Calculations on ScGa3N4 (Cm, monoclinic) with r2SCAN yield a maximum thickness-extensional electromechanical coupling k_t² of 3.4 %, a piezoelectric charge coefficient d_33 along the direction of its maximum of 5.7 pC/N, a largest e_33 over all crystal orientations of 1.02 C/m2, a highest e31,f of a substrate-clamped film of 0.92 C/m2, a maximum longitudinal piezoelectric voltage coefficient of 50.4 mV m/N and a maximum energy harvesting figure of merit e31,f²/ε of 7.8 GPa.
Calculations on BaZnF4 (Cmc21, orthorhombic) with r²SCAN+rVV10 yield a maximum thickness-extensional electromechanical coupling k_t² of 5.8 %, a piezoelectric charge coefficient d_33 along the direction of its maximum of 10.77 pC/N, a largest e_33 over all crystal orientations of 0.68 C/m2, a highest e31,f of a substrate-clamped film of 0.61 C/m2, a maximum longitudinal piezoelectric voltage coefficient of 115.5 mV m/N and a maximum energy harvesting figure of merit e31,f²/ε of 3.3 GPa.
With r2SCAN, we obtain for Sr3CaN2Cl2 (Cm, monoclinic) a maximum thickness-extensional electromechanical coupling k_t² of 0.2 %, a piezoelectric charge coefficient d_33 along the direction of its maximum of 1.9 pC/N, a largest e_33 over all crystal orientations of 0.14 C/m2, a highest e31,f of a substrate-clamped film of 0.13 C/m2, a maximum longitudinal piezoelectric voltage coefficient of 14.8 mV m/N and a maximum energy harvesting figure of merit e31,f²/ε of 0.1 GPa.
Calculations on LiMnVF6 (P321, trigonal) with r²SCAN+U, with HSE06's ε∞ yield a maximum thickness-extensional electromechanical coupling k_t² of 0.0 %, a maximum longitudinal piezoelectric voltage coefficient of 6.5 mV m/N, a maximum energy harvesting figure of merit e31,f²/ε of 1.0 GPa and a maximum thickness-shear mode (TSM) coupling k² of 0.6 %.
With r²SCAN+U+rVV10, with HSE06's ε∞, we obtain for Li8Fe4O11 (P1) a maximum thickness-extensional electromechanical coupling k_t² of 0.9 %, a maximum longitudinal piezoelectric voltage coefficient of 30.3 mV m/N, a maximum energy harvesting figure of merit e31,f²/ε of 1.1 GPa and a maximum thickness-shear mode (TSM) coupling k² of 1.6 %.
Calculations on zincblende BeS (F-43m, cubic) with r2SCAN yield a maximum thickness-extensional electromechanical coupling k_t² of 0.6 %, a piezoelectric charge coefficient d_33 along the direction of its maximum of 1.6 pC/N, a largest e_33 over all crystal orientations of 0.28 C/m2, a highest e31,f of a substrate-clamped film of 0.24 C/m2, a maximum longitudinal piezoelectric voltage coefficient of 25.0 mV m/N and a maximum energy harvesting figure of merit e31,f²/ε of 0.9 GPa.
With r2SCAN, we obtain for zincblende MgSe a maximum thickness-extensional electromechanical coupling k_t² of 1.3 %, a piezoelectric charge coefficient d_33 along the direction of its maximum of 4.8 pC/N, a largest e_33 over all crystal orientations of 0.25 C/m2, a highest e31,f of a substrate-clamped film of 0.22 C/m2, a maximum longitudinal piezoelectric voltage coefficient of 79.5 mV m/N and a maximum energy harvesting figure of merit e31,f²/ε of 0.8 GPa.
Calculations on NaO3 (Imm2) with r²SCAN, with HSE06's ε∞ yield a maximum thickness-extensional electromechanical coupling k_t² of 14.9 %, a maximum longitudinal piezoelectric voltage coefficient of 464.4 mV m/N, a maximum energy harvesting figure of merit e31,f²/ε of 6.6 GPa and a maximum thickness-shear mode (TSM) coupling k² of 21.0 %.
With r2SCAN, we obtain for ZnGaPS (R3m, rhombohedral) a maximum thickness-extensional electromechanical coupling k_t² of 0.0 %, a piezoelectric charge coefficient d_33 along the direction of its maximum of 0.5 pC/N, a largest e_33 over all crystal orientations of 0.06 C/m2, a highest e31,f of a substrate-clamped film of 0.04 C/m2, a maximum longitudinal piezoelectric voltage coefficient of 5.1 mV m/N and a maximum energy harvesting figure of merit e31,f²/ε of 0.0 GPa.
Calculations on Ag2MnGeS4 (I-4, tetragonal) with r²SCAN, with HSE06's ε∞ yield a maximum thickness-extensional electromechanical coupling k_t² of 1.5 %, a maximum longitudinal piezoelectric voltage coefficient of 105.2 mV m/N, a maximum energy harvesting figure of merit e31,f²/ε of 2.2 GPa and a maximum thickness-shear mode (TSM) coupling k² of 8.0 %.
Calculations on orthorhombic GeS2 (Fdd2, orthorhombic) with r²SCAN+rVV10 yield a maximum thickness-extensional electromechanical coupling k_t² of 0.4 %, a piezoelectric charge coefficient d_33 along the direction of its maximum of 3.3 pC/N, a largest e_33 over all crystal orientations of 0.09 C/m2, a highest e31,f of a substrate-clamped film of 0.08 C/m2, a maximum longitudinal piezoelectric voltage coefficient of 51.9 mV m/N and a maximum energy harvesting figure of merit e31,f²/ε of 0.1 GPa.
With r2SCAN, we obtain for Bi24V2O41 (P222, orthorhombic) a maximum thickness-extensional electromechanical coupling k_t² of 0.7 %, a piezoelectric charge coefficient d_33 along the direction of its maximum of 11.6 pC/N, a largest e_33 over all crystal orientations of 0.51 C/m2, a highest e31,f of a substrate-clamped film of 1.25 C/m2, a maximum longitudinal piezoelectric voltage coefficient of 26.2 mV m/N and a maximum energy harvesting figure of merit e31,f²/ε of 2.9 GPa.